{"formula": "TaInSe2", "sg": "P-6m2, No. 187", "case": "(11-20)-oriented surface, 5.1 Å film", "xc": "PBEsol", "surface energy [J/m2]": 0.99}
{"formula": "MnZn4Te5", "sg": "Cm", "case": "neutral O interstitial, 30-atom cell", "xc": "PBE", "calculated largest gap near E_F [eV]": 0.276, "calculated E_LUMO − E_HOMO [eV]": 0.276}
{"formula": "Fe", "case": "(0001)-cut slab, about 10 Å thick", "xc": "r2SCAN", "remark": "doubtful", "calculated VBM–CBM gap [eV]": 0.00}
{"formula": "AlIn3Se4", "sg": "P1", "xc": "r²SCAN+D3(BJ)", "calculated VBM–CBM gap [eV]": 1.60}
{"formula": "ordered In0.5Ga0.5AlSe3", "sg": "P1, No. 1", "case": "point defect V_Se^× (site 5 of 6), 30-atom cell, from the pure elements", "xc": "PBE+D3(BJ)", "remark": "doubtful: it includes the strain energy of another functional's geometry", "E_form [eV]": 3.66}
{"formula": "InSe", "sg": "R3m, No. 160", "case": "freestanding sheet, 2 layers", "xc": "optB88-vdW", "cleavage energy E_cl [J/m2]": 0.32}
{"formula": "ordered InTe0.5Se0.5", "sg": "R3m, No. 160", "case": "freestanding sheet, 3 layers", "xc": "PBE+D4", "cleavage energy E_cl [J/m2]": 0.32}
{"formula": "chalcopyrite AgInSe2", "sg": "I-42d, No. 122", "xc": "PBEsol", "heat of formation [eV atom⁻¹]": -0.37, "measured": "formation enthalpy = -241.8 kJ/mol"}